Relaxed structures from a DFT study of Al(CH2CHCH2)Cl adsorbed on Al-terminated NiAl(100)

They can include metastable forms and reference structures, such as a clean host or a free molecule. Learned potentials proposed many of the starting structures, and made any amorphous part.

A slab (Al49C3ClH5Ni36), relaxed in rev-vdW-DF2 with the first 48 atoms held:
94
Lattice="10.3862 0 0 -3.9947 9.5872 0 0 0 25" pbc="T T F"
Al 1.997 0.4 6
Al 5.992 1.198 6
Al -0.399 1.997 6
Al 3.595 2.796 6
Al 7.59 3.595 6
Al 1.198 4.394 6
Al 5.193 5.193 6
Al -1.198 5.992 6
Al 2.796 6.791 6
Al 6.791 7.59 6
Al 0.399 8.389 6
Al 4.394 9.188 6
Ni 0 0 7.44
Ni 3.995 0.799 7.44
Ni 7.989 1.598 7.44
Ni 1.598 2.397 7.44
Ni 5.593 3.196 7.44
Ni -0.799 3.995 7.44
Ni 3.196 4.794 7.44
Ni 7.19 5.593 7.44
Ni 0.799 6.392 7.44
Ni 4.794 7.19 7.44
Ni -1.598 7.989 7.44
Ni 2.397 8.788 7.44
Al 1.997 0.4 8.881
Al 5.992 1.198 8.881
Al -0.399 1.997 8.881
Al 3.595 2.796 8.881
Al 7.59 3.595 8.881
Al 1.198 4.394 8.881
Al 5.193 5.193 8.881
Al -1.198 5.992 8.881
Al 2.796 6.791 8.881
Al 6.791 7.59 8.881
Al 0.399 8.389 8.881
Al 4.394 9.188 8.881
Ni 0 0 10.321
Ni 3.995 0.799 10.321
Ni 7.989 1.598 10.321
Ni 1.598 2.397 10.321
Ni 5.593 3.196 10.321
Ni -0.799 3.995 10.321
Ni 3.196 4.794 10.321
Ni 7.19 5.593 10.321
Ni 0.799 6.392 10.321
Ni 4.794 7.19 10.321
Ni -1.598 7.989 10.321
Ni 2.397 8.788 10.321
Al 7.579 3.584 11.746
Al 0.409 8.395 11.747
Al 2.002 0.408 11.768
Al 5.985 1.21 11.789
Al -0.403 1.994 11.759
Al 3.564 2.806 11.787
Al 1.2 4.405 11.784
Al 5.183 5.189 11.773
Al -1.171 5.97 11.762
Al 2.809 6.789 11.79
Al 6.798 7.593 11.756
Al 4.387 9.182 11.761
Ni 10.355 0.021 13.206
Ni 8 1.573 13.199
Ni 7.215 5.57 13.171
Ni 4.799 7.227 13.248
Ni -1.546 7.951 13.216
Ni 2.393 8.793 13.195
Ni 4.025 0.782 13.263
Ni 1.503 2.419 13.287
Ni 5.527 3.198 13.267
Ni -0.815 3.913 13.266
Ni 3.202 4.832 13.3
Ni 0.85 6.456 13.263
Al 1.97 0.381 14.538
Al 7.538 3.577 14.537
Al 3.535 2.769 14.607
Al 1.187 4.454 14.61
Al 5.228 5.239 14.607
Al -1.189 5.928 14.566
Al 6.852 7.582 14.554
Al 0.359 8.394 14.631
Al 6.019 1.212 14.726
Al 4.446 9.202 14.682
Al -0.419 1.985 14.775
Al 2.836 6.828 14.775
Al 2.495 8.867 16.568
C 8.904 0.017 16.694
C 9.415 1.467 16.659
H 5.781 8.918 16.748
H 8.583 2.147 16.925
Cl 0.165 8.356 16.962
H -0.185 1.632 17.42
C 3.931 9.27 17.846
H 4.25 8.402 18.441
H 7.753 0.536 18.516

A slab (Al49C3ClH5Ni36), relaxed in rev-vdW-DF2 with the first 48 atoms held:
94
Lattice="10.3862 0 0 -3.9947 9.5872 0 0 0 25" pbc="T T F"
Al 1.997 0.4 6
Al 5.992 1.198 6
Al -0.399 1.997 6
Al 3.595 2.796 6
Al 7.59 3.595 6
Al 1.198 4.394 6
Al 5.193 5.193 6
Al -1.198 5.992 6
Al 2.796 6.791 6
Al 6.791 7.59 6
Al 0.399 8.389 6
Al 4.394 9.188 6
Ni 0 0 7.44
Ni 3.995 0.799 7.44
Ni 7.989 1.598 7.44
Ni 1.598 2.397 7.44
Ni 5.593 3.196 7.44
Ni -0.799 3.995 7.44
Ni 3.196 4.794 7.44
Ni 7.19 5.593 7.44
Ni 0.799 6.392 7.44
Ni 4.794 7.19 7.44
Ni -1.598 7.989 7.44
Ni 2.397 8.788 7.44
Al 1.997 0.4 8.881
Al 5.992 1.198 8.881
Al -0.399 1.997 8.881
Al 3.595 2.796 8.881
Al 7.59 3.595 8.881
Al 1.198 4.394 8.881
Al 5.193 5.193 8.881
Al -1.198 5.992 8.881
Al 2.796 6.791 8.881
Al 6.791 7.59 8.881
Al 0.399 8.389 8.881
Al 4.394 9.188 8.881
Ni 0 0 10.321
Ni 3.995 0.799 10.321
Ni 7.989 1.598 10.321
Ni 1.598 2.397 10.321
Ni 5.593 3.196 10.321
Ni -0.799 3.995 10.321
Ni 3.196 4.794 10.321
Ni 7.19 5.593 10.321
Ni 0.799 6.392 10.321
Ni 4.794 7.19 10.321
Ni -1.598 7.989 10.321
Ni 2.397 8.788 10.321
Al -1.174 5.958 11.745
Al 6.76 7.591 11.728
Al 0.405 8.384 11.738
Al 1.972 0.415 11.756
Al 5.981 1.223 11.782
Al -0.405 1.994 11.8
Al 3.602 2.794 11.783
Al 7.607 3.59 11.78
Al 1.22 4.354 11.786
Al 5.19 5.205 11.768
Al 2.823 6.8 11.769
Al 4.373 9.22 11.792
Ni -1.635 7.969 13.044
Ni 7.212 5.61 13.141
Ni 0.833 6.384 13.143
Ni 3.927 0.728 13.197
Ni 2.333 8.826 13.247
Ni 6.401 9.529 13.246
Ni 7.922 1.693 13.349
Ni 1.624 2.316 13.325
Ni 5.642 3.288 13.263
Ni -0.785 3.982 13.322
Ni 3.259 4.796 13.282
Ni 4.833 7.223 13.271
Al 5.897 1.229 14.591
Al -0.397 1.94 14.618
Al 3.641 2.76 14.597
Al 1.243 4.398 14.596
Al -1.122 6.035 14.592
Al 2.778 6.822 14.587
Al 0.339 8.334 14.606
Al 4.353 9.218 14.599
Al 2.004 0.307 14.726
Al 5.194 5.242 14.707
Al 6.844 7.537 14.65
Al 7.619 3.709 14.781
C 6.066 5.487 16.534
Al -1.582 7.905 16.506
C 7.11 4.348 16.643
C 6.637 6.922 16.683
H 5.821 7.641 16.9
H 6.646 3.484 17.15
H 7.986 4.638 17.253
H 5.302 5.373 17.327
H 7.244 6.949 17.614
Cl -1.046 8.088 18.579

A slab (Al49C3ClH5Ni36), relaxed in rev-vdW-DF2 with the first 48 atoms held:
94
Lattice="10.3862 0 0 -3.9947 9.5872 0 0 0 25" pbc="T T F"
Al 1.997 0.4 6
Al 5.992 1.198 6
Al -0.399 1.997 6
Al 3.595 2.796 6
Al 7.59 3.595 6
Al 1.198 4.394 6
Al 5.193 5.193 6
Al -1.198 5.992 6
Al 2.796 6.791 6
Al 6.791 7.59 6
Al 0.399 8.389 6
Al 4.394 9.188 6
Ni 0 0 7.44
Ni 3.995 0.799 7.44
Ni 7.989 1.598 7.44
Ni 1.598 2.397 7.44
Ni 5.593 3.196 7.44
Ni -0.799 3.995 7.44
Ni 3.196 4.794 7.44
Ni 7.19 5.593 7.44
Ni 0.799 6.392 7.44
Ni 4.794 7.19 7.44
Ni -1.598 7.989 7.44
Ni 2.397 8.788 7.44
Al 1.997 0.4 8.881
Al 5.992 1.198 8.881
Al -0.399 1.997 8.881
Al 3.595 2.796 8.881
Al 7.59 3.595 8.881
Al 1.198 4.394 8.881
Al 5.193 5.193 8.881
Al -1.198 5.992 8.881
Al 2.796 6.791 8.881
Al 6.791 7.59 8.881
Al 0.399 8.389 8.881
Al 4.394 9.188 8.881
Ni 0 0 10.321
Ni 3.995 0.799 10.321
Ni 7.989 1.598 10.321
Ni 1.598 2.397 10.321
Ni 5.593 3.196 10.321
Ni -0.799 3.995 10.321
Ni 3.196 4.794 10.321
Ni 7.19 5.593 10.321
Ni 0.799 6.392 10.321
Ni 4.794 7.19 10.321
Ni -1.598 7.989 10.321
Ni 2.397 8.788 10.321
Al -1.211 5.977 11.749
Al 0.402 8.411 11.73
Al 1.971 0.421 11.757
Al 6.008 1.189 11.753
Al -0.382 2.007 11.788
Al 3.57 2.802 11.768
Al 7.604 3.585 11.764
Al 1.197 4.386 11.779
Al 5.19 5.195 11.755
Al 2.809 6.768 11.758
Al 6.782 7.6 11.761
Al 4.412 9.185 11.786
Ni 5.567 3.19 13.131
Ni 0.767 6.431 13.141
Ni -1.575 8.005 13.129
Ni 3.94 0.831 13.205
Ni 7.163 5.586 13.231
Ni 2.412 8.747 13.162
Ni -0.007 0.017 13.281
Ni 8.041 1.598 13.318
Ni -0.811 4.003 13.304
Ni 3.235 4.768 13.267
Ni 4.816 7.141 13.256
Ni 1.644 2.423 13.369
Al 5.898 1.111 14.518
Al 2.019 0.344 14.596
Al 7.498 3.626 14.6
Al 1.201 4.495 14.585
Al -1.208 6.042 14.575
Al 2.756 6.79 14.598
Al 6.845 7.601 14.59
Al 0.396 8.387 14.567
Al -0.344 2.022 14.657
Al 5.202 5.205 14.699
Al 4.371 9.088 14.669
Al 3.653 2.791 14.771
Al 7.607 1.589 16.307
C 5.466 4.328 16.537
C 4.317 3.292 16.633
C 6.902 3.762 16.66
H 7.624 4.57 16.894
Cl -0.619 2.124 17.043
H 3.458 3.766 17.14
H 4.596 2.408 17.236
H 5.351 5.091 17.33
H 6.947 3.136 17.595

A slab (Al49C3ClH5Ni36), relaxed in rev-vdW-DF2 with the first 48 atoms held:
94
Lattice="10.3862 0 0 -3.9947 9.5872 0 0 0 25" pbc="T T F"
Al 1.997 0.4 6
Al 5.992 1.198 6
Al -0.399 1.997 6
Al 3.595 2.796 6
Al 7.59 3.595 6
Al 1.198 4.394 6
Al 5.193 5.193 6
Al -1.198 5.992 6
Al 2.796 6.791 6
Al 6.791 7.59 6
Al 0.399 8.389 6
Al 4.394 9.188 6
Ni 0 0 7.44
Ni 3.995 0.799 7.44
Ni 7.989 1.598 7.44
Ni 1.598 2.397 7.44
Ni 5.593 3.196 7.44
Ni -0.799 3.995 7.44
Ni 3.196 4.794 7.44
Ni 7.19 5.593 7.44
Ni 0.799 6.392 7.44
Ni 4.794 7.19 7.44
Ni -1.598 7.989 7.44
Ni 2.397 8.788 7.44
Al 1.997 0.4 8.881
Al 5.992 1.198 8.881
Al -0.399 1.997 8.881
Al 3.595 2.796 8.881
Al 7.59 3.595 8.881
Al 1.198 4.394 8.881
Al 5.193 5.193 8.881
Al -1.198 5.992 8.881
Al 2.796 6.791 8.881
Al 6.791 7.59 8.881
Al 0.399 8.389 8.881
Al 4.394 9.188 8.881
Ni 0 0 10.321
Ni 3.995 0.799 10.321
Ni 7.989 1.598 10.321
Ni 1.598 2.397 10.321
Ni 5.593 3.196 10.321
Ni -0.799 3.995 10.321
Ni 3.196 4.794 10.321
Ni 7.19 5.593 10.321
Ni 0.799 6.392 10.321
Ni 4.794 7.19 10.321
Ni -1.598 7.989 10.321
Ni 2.397 8.788 10.321
Al 6.024 1.209 11.741
Al 0.402 8.356 11.747
Al 4.412 9.208 11.747
Al 2.003 0.413 11.759
Al -0.394 2.023 11.786
Al 3.583 2.798 11.766
Al 7.603 3.606 11.796
Al 1.183 4.386 11.799
Al 5.169 5.182 11.767
Al -1.199 5.98 11.771
Al 2.774 6.76 11.756
Al 6.788 7.605 11.755
Ni 4.08 0.76 13.149
Ni 2.421 8.778 13.141
Ni 0.013 0.067 13.25
Ni 5.589 3.185 13.217
Ni 4.748 7.194 13.151
Ni -1.593 7.989 13.231
Ni 8.04 1.626 13.269
Ni 1.562 2.426 13.294
Ni 3.134 4.759 13.312
Ni 7.154 5.622 13.253
Ni 0.787 6.327 13.318
Ni -0.791 3.99 13.372
Al 2.08 0.396 14.549
Al 6.724 7.644 14.546
Al 6.028 1.163 14.58
Al 3.627 2.721 14.57
Al 5.148 5.212 14.596
Al -1.247 6.053 14.598
Al 2.802 6.82 14.591
Al 0.449 8.393 14.559
Al 4.374 9.164 14.563
Al 7.48 3.591 14.683
Al -0.393 1.946 14.773
Al 1.205 4.378 14.833
C -0.076 1.899 16.785
Al -1.642 4.074 16.806
H 0.877 1.326 16.885
C 1.203 4.111 16.853
Cl -1.418 6.381 16.968
H 2.172 3.596 17.05
H 9.538 1.282 17.279
H 1.279 5.094 17.348
C 0.054 3.279 17.442
H 0.138 3.205 18.542

A slab (Al49C3ClH5Ni36), relaxed in rev-vdW-DF2 with the first 48 atoms held:
94
Lattice="10.3862 0 0 -3.9947 9.5872 0 0 0 25" pbc="T T F"
Al 1.997 0.4 6
Al 5.992 1.198 6
Al -0.399 1.997 6
Al 3.595 2.796 6
Al 7.59 3.595 6
Al 1.198 4.394 6
Al 5.193 5.193 6
Al -1.198 5.992 6
Al 2.796 6.791 6
Al 6.791 7.59 6
Al 0.399 8.389 6
Al 4.394 9.188 6
Ni 0 0 7.44
Ni 3.995 0.799 7.44
Ni 7.989 1.598 7.44
Ni 1.598 2.397 7.44
Ni 5.593 3.196 7.44
Ni -0.799 3.995 7.44
Ni 3.196 4.794 7.44
Ni 7.19 5.593 7.44
Ni 0.799 6.392 7.44
Ni 4.794 7.19 7.44
Ni -1.598 7.989 7.44
Ni 2.397 8.788 7.44
Al 1.997 0.4 8.881
Al 5.992 1.198 8.881
Al -0.399 1.997 8.881
Al 3.595 2.796 8.881
Al 7.59 3.595 8.881
Al 1.198 4.394 8.881
Al 5.193 5.193 8.881
Al -1.198 5.992 8.881
Al 2.796 6.791 8.881
Al 6.791 7.59 8.881
Al 0.399 8.389 8.881
Al 4.394 9.188 8.881
Ni 0 0 10.321
Ni 3.995 0.799 10.321
Ni 7.989 1.598 10.321
Ni 1.598 2.397 10.321
Ni 5.593 3.196 10.321
Ni -0.799 3.995 10.321
Ni 3.196 4.794 10.321
Ni 7.19 5.593 10.321
Ni 0.799 6.392 10.321
Ni 4.794 7.19 10.321
Ni -1.598 7.989 10.321
Ni 2.397 8.788 10.321
Al 2.004 0.405 11.785
Al 5.992 1.188 11.782
Al -0.436 1.992 11.763
Al 3.593 2.788 11.785
Al 7.581 3.574 11.768
Al 1.19 4.431 11.763
Al 5.202 5.163 11.758
Al -1.182 6.008 11.768
Al 2.8 6.81 11.775
Al 6.822 7.594 11.758
Al 0.409 8.393 11.782
Al 4.378 9.177 11.775
Ni 1.545 2.432 13.145
Ni 4.014 0.786 13.246
Ni -0.815 4.005 13.216
Ni 3.205 4.807 13.209
Ni 7.206 5.582 13.193
Ni 4.888 7.128 13.21
Ni 6.383 9.574 13.209
Ni 7.927 1.558 13.32
Ni 5.57 3.122 13.274
Ni 0.811 6.465 13.321
Ni -1.539 8.039 13.275
Ni 2.341 8.826 13.307
Al -0.412 1.993 14.588
Al 7.593 3.609 14.584
Al 1.198 4.407 14.588
Al 5.217 5.141 14.592
Al -1.21 5.984 14.585
Al 2.867 6.802 14.572
Al 6.848 7.588 14.592
Al 4.412 9.118 14.572
Al 1.938 0.46 14.675
Al 3.517 2.828 14.674
Al 5.962 1.22 14.818
Al 0.369 8.409 14.818
C 5.909 1.042 16.833
C 0.512 8.526 16.833
Al 3.026 1.445 16.916
H 6.814 0.439 17.077
H 1.416 7.922 17.078
H 6.07 2.035 17.288
H -0.344 7.995 17.287
C 4.657 0.358 17.383
Cl 1.773 2.275 18.448
H 4.68 0.343 18.493
